Relaxed structures from a DFT study of Ag on Ge's site at the 90° Shockley partial in Ge (Fd-3m)

They can include metastable forms and reference structures, such as a clean host or a free molecule. Learned potentials proposed many of the starting structures, and made any amorphous part.

The defect in the dipole's cell (AgGe575, charge -1), relaxed in r2SCAN:
576
Lattice="19.6666 -19.7399 -0.006 21.9507 19.7399 -0.0039 0 0 16.0607" pbc="T T T"
Ge 17.175 -13.56 0.043
Ge 24.102 -13.559 0.038
Ge 19.488 -12.739 0.033
Ge 26.369 -12.691 0.028
Ge 12.453 -10.273 0.032
Ge 14.793 -9.442 -0.004
Ge 10.129 -6.033 0.047
Ge 34.404 6.963 0.046
Ge 27.414 9.461 -0.003
Ge 29.753 10.298 0.029
Ge 15.812 12.721 0.002
Ge 22.703 12.749 0.03
Ge 18.082 13.581 0.024
Ge 25.016 13.57 0.042
Ge 21.931 -16.854 0.093
Ge 17.272 -16.023 0.082
Ge 7.796 -6.938 0.051
Ge 10.118 -3.512 0.069
Ge 33.16 -2.989 0.06
Ge 5.267 -2.865 0.108
Ge 39.554 -0.412 0.145
Ge 36.91 2.883 0.09
Ge 9.04 3.029 0.114
Ge 32.064 3.57 0.088
Ge 4.534 3.729 0.097
Ge 32.061 6.082 0.057
Ge 17.965 16.038 0.066
Ge 24.91 16.031 0.084
Ge 20.242 16.871 0.078
Ge 2.574 0.425 0.19
Ge 37.158 0.41 0.176
Ge 4.931 -0.406 0.263
Ge 9.488 0.652 0.546
Ge 32.683 -0.624 0.597
Ge 11.865 0.669 1.49
Ge 30.326 -0.656 1.57
Ge 16.456 -0.412 1.765
Ge 23.394 -0.405 1.846
Ge 18.82 0.413 1.83
Ge 25.747 0.425 1.802
Ge 29.776 -10.226 1.938
Ge 32.086 -7.093 1.936
Ge 25.226 -6.992 1.944
Ge 20.664 -6.161 1.944
Ge 27.526 -6.191 1.922
Ge 27.583 -3.754 1.892
Ge 20.776 -3.699 1.905
Ge 13.731 -3.623 1.897
Ge 29.891 -3.044 1.878
Ge 16.136 -2.86 1.892
Ge 23.109 -2.859 1.898
Ge 19.107 2.865 1.889
Ge 26.074 2.875 1.907
Ge 12.309 3.05 1.862
Ge 28.474 3.65 1.921
Ge 21.44 3.709 1.903
Ge 14.623 3.755 1.877
Ge 14.679 6.195 1.918
Ge 21.546 6.172 1.941
Ge 16.979 7.003 1.937
Ge 10.121 7.101 1.937
Ge 12.433 10.234 1.944
Ge 20.656 -13.563 2.047
Ge 15.991 -12.74 2.046
Ge 22.95 -12.733 2.038
Ge 15.969 -10.267 2.008
Ge 22.914 -10.278 1.994
Ge 18.298 -9.451 1.994
Ge 11.286 -9.412 2.042
Ge 25.205 -9.437 1.982
Ge 18.334 -6.986 1.953
Ge 11.302 -6.903 2.043
Ge 34.351 -6.231 2.022
Ge 13.662 -6.108 1.957
Ge 28.542 6.134 1.97
Ge 7.85 6.256 2.047
Ge 23.877 6.997 1.954
Ge 30.913 9.45 2.046
Ge 16.993 9.451 1.971
Ge 23.906 9.464 1.992
Ge 19.285 10.291 1.987
Ge 26.236 10.283 2.008
Ge 19.239 12.749 2.025
Ge 26.208 12.757 2.044
Ge 21.533 13.577 2.039
Ge 18.467 -16.848 2.095
Ge 20.761 -16.02 2.091
Ge 13.665 -13.578 2.062
Ge 6.582 -6.138 2.063
Ge 34.279 -3.794 2.067
Ge 6.502 -3.665 2.101
Ge 36.506 -2.877 2.094
Ge 8.822 -2.764 2.115
Ge 33.374 2.79 2.117
Ge 5.686 2.898 2.114
Ge 35.694 3.686 2.093
Ge 7.909 3.825 2.109
Ge 30.897 6.945 2.052
Ge 21.417 16.035 2.08
Ge 23.713 16.86 2.095
Ge 1.439 -0.417 2.177
Ge 40.692 0.424 2.153
Ge 36.14 -0.423 2.266
Ge 6.049 0.447 2.29
Ge 8.428 -0.322 2.481
Ge 33.765 0.349 2.51
Ge 12.934 -0.308 3.574
Ge 29.277 0.321 3.636
Ge 15.336 0.427 3.749
Ge 26.881 -0.415 3.778
Ge 28.629 -9.444 3.948
Ge 28.631 -7.026 3.933
Ge 30.946 -6.321 3.932
Ge 24.116 -6.146 3.947
Ge 30.946 -3.919 3.905
Ge 17.284 -3.695 3.908
Ge 24.221 -3.687 3.91
Ge 19.644 -2.871 3.909
Ge 26.538 -2.863 3.89
Ge 12.56 -2.756 3.897
Ge 19.932 -0.417 3.85
Ge 22.283 0.43 3.86
Ge 29.65 2.776 3.916
Ge 15.675 2.872 3.876
Ge 22.569 2.885 3.912
Ge 17.995 3.695 3.899
Ge 24.929 3.71 3.92
Ge 11.258 3.933 3.896
Ge 18.095 6.154 3.937
Ge 11.262 6.334 3.932
Ge 13.578 7.035 3.931
Ge 19.494 -12.734 4.049
Ge 26.37 -12.689 4.042
Ge 12.453 -10.274 4.048
Ge 19.462 -10.272 4.007
Ge 26.339 -10.255 3.994
Ge 14.793 -9.443 4.011
Ge 21.773 -9.445 3.996
Ge 14.824 -6.958 3.97
Ge 21.806 -6.984 3.957
Ge 17.178 -6.161 3.955
Ge 25.029 6.177 3.961
Ge 20.405 6.996 3.953
Ge 27.382 6.98 3.981
Ge 13.579 9.453 3.951
Ge 20.431 9.457 3.989
Ge 27.41 9.465 4.016
Ge 15.867 10.271 3.986
Ge 22.743 10.285 4.004
Ge 29.747 10.309 4.049
Ge 15.829 12.707 4.029
Ge 22.704 12.748 4.041
Ge 18.097 13.574 4.043
Ge 21.932 -16.853 4.105
Ge 17.285 -16.016 4.098
Ge 17.182 -13.554 4.058
Ge 24.103 -13.557 4.052
Ge 7.793 -6.93 4.069
Ge 10.128 -6.032 4.063
Ge 10.117 -3.51 4.084
Ge 33.166 -3.012 4.106
Ge 5.267 -2.865 4.119
Ge 36.928 2.884 4.112
Ge 9.039 3.029 4.129
Ge 32.09 3.536 4.091
Ge 4.535 3.73 4.11
Ge 32.073 6.06 4.064
Ge 34.406 6.961 4.063
Ge 25.017 13.57 4.055
Ge 17.993 16.028 4.095
Ge 24.91 16.032 4.095
Ge 20.264 16.868 4.103
Ge 39.619 -0.409 4.19
Ge 2.574 0.424 4.189
Ge 37.265 0.423 4.245
Ge 4.93 -0.405 4.266
Ge 32.722 -0.638 4.582
Ge 9.484 0.651 4.562
Ge 11.862 0.667 5.506
Ge 30.358 -0.655 5.558
Ge 16.456 -0.411 5.785
Ge 25.778 0.422 5.814
Ge 27.532 -6.183 5.937
Ge 20.779 -3.697 5.92
Ge 27.593 -3.744 5.903
Ge 13.731 -3.622 5.913
Ge 29.906 -3.039 5.894
Ge 16.136 -2.859 5.91
Ge 23.111 -2.855 5.913
Ge 23.415 -0.403 5.859
Ge 18.82 0.417 5.854
Ge 19.105 2.869 5.908
Ge 26.084 2.874 5.921
Ge 12.307 3.048 5.878
Ge 28.487 3.64 5.934
Ge 21.439 3.71 5.925
Ge 14.622 3.754 5.892
Ge 14.679 6.193 5.934
Ge 16.982 6.992 5.949
Ge 15.971 -10.266 6.023
Ge 22.918 -10.272 6.008
Ge 29.776 -10.225 5.952
Ge 18.3 -9.449 6.009
Ge 25.209 -9.432 5.997
Ge 32.087 -7.088 5.95
Ge 18.335 -6.984 5.967
Ge 25.231 -6.986 5.959
Ge 20.665 -6.159 5.959
Ge 34.359 -6.244 6.04
Ge 13.663 -6.107 5.972
Ge 28.548 6.127 5.982
Ge 21.544 6.173 5.96
Ge 23.875 6.999 5.974
Ge 10.119 7.101 5.951
Ge 17.001 9.434 5.983
Ge 23.904 9.466 6.011
Ge 12.432 10.238 5.956
Ge 19.29 10.285 6.002
Ge 26.233 10.285 6.027
Ge 19.249 12.741 6.043
Ge 18.482 -16.842 6.112
Ge 20.771 -16.013 6.106
Ge 13.669 -13.581 6.078
Ge 20.663 -13.557 6.062
Ge 15.994 -12.739 6.061
Ge 22.956 -12.728 6.053
Ge 11.287 -9.412 6.056
Ge 11.302 -6.902 6.058
Ge 6.579 -6.135 6.081
Ge 34.295 -3.811 6.1
Ge 6.497 -3.661 6.118
Ge 36.519 -2.882 6.11
Ge 8.819 -2.762 6.13
Ge 33.385 2.774 6.133
Ge 5.682 2.898 6.129
Ge 35.701 3.683 6.11
Ge 7.906 3.825 6.124
Ge 7.848 6.256 6.062
Ge 30.904 6.938 6.056
Ge 30.916 9.446 6.053
Ge 26.205 12.759 6.061
Ge 21.542 13.571 6.056
Ge 21.433 16.028 6.101
Ge 23.724 16.859 6.112
Ge 1.481 -0.415 6.196
Ge 40.762 0.435 6.176
Ge 36.167 -0.426 6.28
Ge 6.035 0.445 6.306
Ge 8.42 -0.321 6.496
Ge 33.785 0.329 6.512
Ge 12.93 -0.308 7.59
Ge 29.329 0.315 7.66
Ge 26.921 -0.416 7.791
Ge 15.331 0.427 7.764
Ge 28.636 -7.022 7.947
Ge 30.951 -6.314 7.948
Ge 30.961 -3.91 7.924
Ge 17.288 -3.692 7.924
Ge 24.227 -3.684 7.922
Ge 19.65 -2.869 7.925
Ge 26.545 -2.86 7.903
Ge 12.558 -2.756 7.912
Ge 19.95 -0.415 7.869
Ge 22.312 0.427 7.881
Ge 29.67 2.777 7.931
Ge 15.672 2.873 7.893
Ge 22.579 2.884 7.929
Ge 17.991 3.699 7.918
Ge 24.941 3.703 7.939
Ge 11.256 3.932 7.91
Ge 11.261 6.332 7.946
Ge 13.576 7.036 7.945
Ge 19.465 -10.268 8.022
Ge 26.34 -10.254 8.009
Ge 14.796 -9.439 8.026
Ge 21.775 -9.442 8.011
Ge 28.63 -9.442 7.962
Ge 14.827 -6.956 7.984
Ge 21.808 -6.981 7.971
Ge 17.181 -6.158 7.97
Ge 24.118 -6.144 7.961
Ge 18.092 6.158 7.958
Ge 25.035 6.173 7.977
Ge 20.402 6.998 7.971
Ge 27.388 6.973 7.995
Ge 13.577 9.454 7.966
Ge 20.43 9.459 8.009
Ge 27.413 9.46 8.03
Ge 15.873 10.25 7.994
Ge 22.741 10.287 8.023
Ge 15.841 12.676 8.035
Ge 21.931 -16.853 8.125
Ge 17.292 -16.01 8.111
Ge 24.103 -13.557 8.068
Ge 17.189 -13.549 8.073
Ge 19.499 -12.73 8.063
Ge 26.37 -12.688 8.058
Ge 12.456 -10.271 8.061
Ge 7.794 -6.934 8.082
Ge 10.128 -6.032 8.077
Ge 10.115 -3.51 8.099
Ge 33.19 -3.019 8.131
Ge 5.266 -2.864 8.14
Ge 36.941 2.888 8.127
Ge 9.037 3.029 8.143
Ge 32.101 3.554 8.099
Ge 4.535 3.73 8.127
Ge 32.078 6.069 8.07
Ge 34.412 6.966 8.077
Ge 29.75 10.303 8.06
Ge 22.704 12.749 8.063
Ge 18.101 13.565 8.054
Ge 25.016 13.572 8.075
Ge 18 16.017 8.111
Ge 24.91 16.033 8.117
Ge 20.268 16.864 8.113
Ge 39.658 -0.409 8.18
Ge 2.572 0.425 8.224
Ge 37.33 0.431 8.228
Ge 4.929 -0.405 8.294
Ge 32.806 -0.635 8.624
Ge 9.481 0.651 8.577
Ge 11.859 0.668 9.52
Ge 30.431 -0.671 9.583
Ge 16.455 -0.411 9.797
Ge 25.837 0.414 9.845
Ge 27.528 -6.187 9.95
Ge 20.788 -3.693 9.936
Ge 27.598 -3.747 9.912
Ge 13.731 -3.623 9.928
Ge 29.908 -3.045 9.917
Ge 16.136 -2.859 9.924
Ge 23.125 -2.854 9.93
Ge 23.453 -0.405 9.883
Ge 18.818 0.416 9.863
Ge 19.106 2.869 9.922
Ge 26.104 2.871 9.94
Ge 12.306 3.049 9.893
Ge 21.44 3.71 9.937
Ge 14.62 3.756 9.908
Ge 14.677 6.195 9.949
Ge 15.979 -10.255 10.037
Ge 22.916 -10.276 10.023
Ge 29.773 -10.229 9.967
Ge 18.306 -9.442 10.024
Ge 25.206 -9.435 10.012
Ge 32.083 -7.087 9.969
Ge 18.341 -6.978 9.983
Ge 25.23 -6.99 9.972
Ge 34.371 -6.28 10.037
Ge 20.672 -6.155 9.975
Ge 13.663 -6.107 9.987
Ge 28.508 3.63 9.956
Ge 28.556 6.121 9.997
Ge 21.545 6.173 9.974
Ge 16.978 7 9.971
Ge 23.876 6.998 9.987
Ge 10.118 7.098 9.966
Ge 16.995 9.446 10.01
Ge 23.905 9.465 10.026
Ge 12.427 10.239 9.971
Ge 19.286 10.289 10.022
Ge 26.235 10.284 10.04
Ge 18.472 -16.847 10.131
Ge 20.764 -16.018 10.124
Ge 13.685 -13.563 10.091
Ge 20.659 -13.561 10.078
Ge 16.005 -12.725 10.074
Ge 22.952 -12.732 10.069
Ge 11.289 -9.409 10.069
Ge 11.302 -6.901 10.072
Ge 6.581 -6.138 10.096
Ge 34.289 -3.87 10.117
Ge 6.5 -3.664 10.134
Ge 36.5 -2.895 10.105
Ge 8.82 -2.763 10.146
Ge 33.428 2.759 10.095
Ge 5.683 2.897 10.146
Ge 35.708 3.709 10.117
Ge 7.906 3.824 10.14
Ge 7.847 6.255 10.077
Ge 30.909 6.94 10.067
Ge 30.919 9.446 10.066
Ge 19.241 12.745 10.065
Ge 26.207 12.758 10.077
Ge 21.535 13.575 10.076
Ge 21.425 16.033 10.121
Ge 23.717 16.861 10.133
Ge 1.454 -0.416 10.228
Ge 36.227 -0.426 10.22
Ge 40.718 0.426 10.214
Ge 6.042 0.446 10.326
Ge 8.423 -0.322 10.514
Ge 33.922 0.344 10.529
Ge 12.931 -0.308 11.604
Ge 29.454 0.295 11.726
Ge 26.991 -0.44 11.828
Ge 15.331 0.428 11.778
Ge 30.971 -3.929 11.936
Ge 17.288 -3.692 11.937
Ge 24.235 -3.687 11.94
Ge 19.65 -2.869 11.937
Ge 26.562 -2.875 11.925
Ge 12.559 -2.756 11.927
Ge 19.943 -0.416 11.875
Ge 22.302 0.428 11.88
Ge 15.672 2.873 11.906
Ge 22.578 2.884 11.939
Ge 17.992 3.699 11.932
Ge 24.941 3.705 11.946
Ge 11.257 3.933 11.926
Ge 19.463 -10.272 12.037
Ge 26.331 -10.265 12.024
Ge 28.619 -9.455 11.976
Ge 14.798 -9.436 12.04
Ge 21.774 -9.445 12.026
Ge 14.827 -6.954 11.999
Ge 21.809 -6.984 11.986
Ge 28.619 -7.041 11.96
Ge 30.922 -6.323 11.963
Ge 17.182 -6.158 11.985
Ge 24.121 -6.147 11.977
Ge 33.13 -2.899 12.004
Ge 29.705 2.769 11.951
Ge 18.092 6.158 11.973
Ge 25.035 6.173 11.989
Ge 11.26 6.334 11.962
Ge 13.575 7.038 11.961
Ge 20.403 6.998 11.986
Ge 27.389 6.974 12.005
Ge 13.575 9.457 11.98
Ge 20.429 9.459 12.025
Ge 27.414 9.46 12.043
Ge 15.865 10.269 12.025
Ge 22.741 10.287 12.037
Ge 21.928 -16.856 12.141
Ge 17.276 -16.021 12.129
Ge 17.181 -13.557 12.088
Ge 24.099 -13.562 12.083
Ge 19.492 -12.735 12.08
Ge 26.365 -12.696 12.073
Ge 12.458 -10.265 12.075
Ge 7.795 -6.937 12.098
Ge 10.129 -6.033 12.093
Ge 10.117 -3.511 12.114
Ge 36.918 2.877 12.135
Ge 32.133 3.552 12.074
Ge 4.532 3.726 12.144
Ge 32.088 6.067 12.074
Ge 34.413 6.977 12.084
Ge 29.752 10.3 12.075
Ge 15.821 12.702 12.071
Ge 22.703 12.749 12.077
Ge 18.087 13.579 12.076
Ge 25.016 13.571 12.089
Ge 17.978 16.034 12.119
Ge 24.91 16.032 12.132
Ge 20.253 16.869 12.136
Ge 5.267 -2.865 12.156
Ge 39.595 -0.411 12.236
Ge 2.572 0.423 12.24
Ge 9.038 3.029 12.159
Ge 4.93 -0.406 12.309
Ge 37.225 0.407 12.274
Ag 32.558 -0.48 12.465
Ge 9.484 0.652 12.593
Ge 11.862 0.669 13.536
Ge 30.413 -0.665 13.792
Ge 16.455 -0.411 13.81
Ge 25.802 0.414 13.825
Ge 27.601 -3.765 13.94
Ge 20.783 -3.697 13.948
Ge 13.731 -3.622 13.943
Ge 29.906 -3.052 13.931
Ge 16.136 -2.859 13.938
Ge 23.118 -2.858 13.941
Ge 23.428 -0.407 13.877
Ge 18.818 0.416 13.875
Ge 19.106 2.868 13.935
Ge 26.098 2.869 13.944
Ge 12.307 3.05 13.908
Ge 28.501 3.639 13.949
Ge 21.44 3.71 13.949
Ge 14.621 3.756 13.922
Ge 22.913 -10.279 14.04
Ge 29.771 -10.227 13.981
Ge 18.301 -9.449 14.039
Ge 25.203 -9.44 14.028
Ge 32.075 -7.091 13.973
Ge 18.337 -6.984 13.997
Ge 25.226 -6.997 13.991
Ge 20.668 -6.16 13.989
Ge 27.524 -6.199 13.968
Ge 13.663 -6.107 14.002
Ge 34.219 -3.759 14.032
Ge 28.554 6.126 14.007
Ge 14.678 6.195 13.963
Ge 21.545 6.173 13.988
Ge 16.979 6.999 13.987
Ge 23.876 6.999 14
Ge 10.117 7.1 13.982
Ge 16.995 9.444 14.025
Ge 23.906 9.465 14.039
Ge 12.427 10.237 13.986
Ge 19.284 10.292 14.036
Ge 18.47 -16.846 14.144
Ge 20.762 -16.018 14.14
Ge 13.665 -13.569 14.101
Ge 20.657 -13.562 14.094
Ge 15.992 -12.737 14.09
Ge 22.95 -12.734 14.085
Ge 15.971 -10.264 14.053
Ge 11.289 -9.412 14.085
Ge 11.303 -6.903 14.088
Ge 34.327 -6.202 14.058
Ge 6.582 -6.139 14.111
Ge 6.501 -3.665 14.149
Ge 36.461 -2.879 14.12
Ge 35.695 3.696 14.133
Ge 7.847 6.254 14.093
Ge 30.912 6.93 14.077
Ge 30.92 9.439 14.082
Ge 26.236 10.284 14.054
Ge 19.238 12.749 14.075
Ge 26.208 12.757 14.091
Ge 21.534 13.573 14.089
Ge 21.421 16.03 14.132
Ge 23.714 16.858 14.147
Ge 8.822 -2.764 14.162
Ge 1.456 -0.418 14.241
Ge 40.722 0.43 14.224
Ge 5.684 2.896 14.161
Ge 33.352 2.86 14.174
Ge 7.907 3.824 14.156
Ge 35.972 -0.44 14.25
Ge 6.043 0.445 14.34
Ge 8.425 -0.322 14.529
Ge 33.534 0.438 14.56
Ge 12.933 -0.308 15.619
Ge 29.226 0.329 15.724
Ge 26.853 -0.428 15.843
Ge 15.333 0.428 15.793
Ge 26.537 -2.879 15.934
Ge 12.56 -2.756 15.942
Ge 19.941 -0.418 15.887
Ge 22.299 0.427 15.891
Ge 15.673 2.873 15.921
Ge 17.993 3.697 15.947
Ge 11.258 3.934 15.941
Ge 26.338 -10.257 16.04
Ge 21.77 -9.449 16.042
Ge 28.628 -9.446 15.994
Ge 14.825 -6.958 16.015
Ge 21.803 -6.988 16.003
Ge 28.632 -7.028 15.98
Ge 30.949 -6.327 15.981
Ge 17.18 -6.16 16
Ge 24.112 -6.152 15.992
Ge 30.947 -3.928 15.958
Ge 17.286 -3.694 15.952
Ge 24.219 -3.693 15.955
Ge 19.648 -2.872 15.951
Ge 29.636 2.782 15.971
Ge 22.576 2.883 15.952
Ge 24.938 3.705 15.955
Ge 18.093 6.157 15.988
Ge 25.035 6.174 16.002
Ge 11.261 6.335 15.977
Ge 13.577 7.037 15.976
Ge 20.403 6.998 15.999
Ge 27.388 6.976 16.018
Ge 13.575 9.456 15.994
Ge 20.43 9.459 16.037
Ge 15.86 10.281 16.03
Ge 19.458 -10.276 16.053
Ge 22.742 10.286 16.051
